crystal & symmetry & case & experiment & functional & remark & result \\
\hline
AgBiOTe & P4/nmm & - & - & DFT-PBEsol & - & bulk modulus B 76 GPa \\
yttrium sulfide Y$_2$S$_3$ & C2/c, #15 & - & - & DFT-PBEsol & - & highest phonon frequency at q = 0 for the cell used in the calculation 318.2 cm^-1 \\
InAuNiSn intermetallic & P3m1, #156 & - & - & WC & - & mean atomic volume 19.3 Å³ per atom \\
cesium potassium indium chloride CsK$_2$InCl$_6$ & R3, #146 & +2% (0001) biaxial strain, out-of-plane dimension fixed & - & DFT (LDA) & - & calculated E$_{gap}$ 3.56 eV \\
potassium silver zirconium selenide KAg$_3$ZrSe$_4$ & P$\bar{4}$3m, #215 & - & - & AM05 & - & m$_e$* 0.27 mₑ \\
orthorhombic GeSe & - & - & band gap = 1.1 eV (orthorhombic distorted rocksalt) & evGW@r²SCAN & - & calculated E$_{gap}$ 1.38 eV \\
PtSb2 & Fm-3m & - & - & DFT-HSE06 & - & min. optical phonon freq. at Γ (imag. as negative) 109.5 cm^-1 \\
InZrCu$_4$ intermetallic & F$\bar{4}$3m, #216 & - & - & r²SCAN+rVV10 & - & mean atomic volume 14.4 Å³ per atom \\
strontium magnesium oxide Sr$_2$Mg$_3$O$_5$ & Immm, #71 & - & - & SevenNet-l3i5+D3(BJ) (machine-learned potential) & without LO-TO splitting & highest phonon wavenumber at q = 0 (without LO–TO splitting) 572 cm^-1 \\
NiAs-type AlP & P63/mmc & - & - & DFT-HSE06 & - & mean atomic volume 15.9 Å³ per atom \\
zinc vanadium germanide ZnVGe & P4/nmm, #129 & - & - & DFT-PBEsol & - & C$_{33}$ 298.6 GPa; C$_{44}$ 43.39 GPa; Drude plasma energy ħω_p averaged over directions 3.820 eV; intraband plasma frequency ω$_p$ (E ∥ ab) 4.343 eV; intraband plasma energy for polarisation parallel to the c axis 2.461 eV; direction-averaged ρλ 14.41 10⁻¹⁶ Ω m² \\
zirconium bismuth antimonide Zr$_2$BiSb & R3m, #160 & -1.5% uniaxial strain parallel to [0001] & - & DFT-r2SCAN & - & average transverse strain 0.655 % \\
AsCaO$_6$Sb & P312, #149 & - & - & DFT-r2SCAN & - & calculated E$_{gap}$ 3.91 eV \\
Hg$_4$Se$_5$TeZn$_2$ & Cm, #8 & - & - & DFT-PBEsol & - & bulk modulus B 53 GPa \\
Cr$_2$CoAl$_3$ intermetallic & P4/mmm, #123 & - & - & DFT-r2SCAN & not the ground state & net magnetization 1.06 Bohr magnetons per atom \\
GePb$_3$SSe$_3$ & Cm, #8 & - & - & DFT-r2SCAN & doubtful & hole effective mass (harmonic mean over directions) 0.192 mₑ \\
thallium indium sulfide Tl$_7$InS$_4$ & P3m1, #156 & - & - & DFT-HSE06 & - & mean atomic volume 32.1 Å³ per atom \\
cadmium tin antimonide CdSnSb$_2$ & I$\bar{4}$2d, #122 & +2.4% isotropic strain within the (100) plane & - & DFT-r2SCAN & - & c lattice constant 13.29 Å; ρ 5.524 g cm⁻³; ⟨d$_{NN}$⟩ 2.848 Å; min. Cd–1NN distance 2.846 Å; longest Cd bond length in the first coordination shell 2.848 Å; perpendicular strain ε$_⊥$ along the (100) normal -2.757 % \\
Sn3Se4Te2 & P3m1 & at 1 GPa & - & rVV10 & doubtful: it relaxed to a cell whose proportions differ from the given one's by over 8% & min. optical phonon freq. at Γ (imag. as negative) 17.08 cm^-1 \\
Ga$_2$InNSb$_2$ & Cm, #8 & - & - & DFT (LDA) & - & calculated E$_{gap}$ 0.00 eV \\
ZrSc$_3$Mo$_6$Cr$_2$ intermetallic & R3m, #160 & - & - & DFT-PBEsol & - & bulk modulus B 177 GPa \\
osmium boride Os$_2$B$_3$ & P6$_3$/mmc, #194 & - & - & PET-OMat-S (machine-learned potential) & - & mean atomic volume 9.7 Å³ per atom \\
TeO3 & P6322 & - & TeO3 (α): density = 5.07 g/cm³ & DFT-r2SCAN & - & unit cell dimension a 4.761 Å; c lattice constant 4.444 Å; ρ 6.685 g cm⁻³; ⟨d$_{NN}$⟩ 1.925 Å \\
ordered In$_{0.25}$Ga$_{0.5}$Al$_{0.25}$Sb & R3m, #160 & - & - & DFT-r2SCAN & - & ρ 5.221 g cm⁻³; ⟨d$_{NN}$⟩ 2.679 Å; unit cell dimension a 4.417 Å; c lattice constant 43.38 Å; mean distance between the antimony site and the 4 closest atoms 2.708 Å \\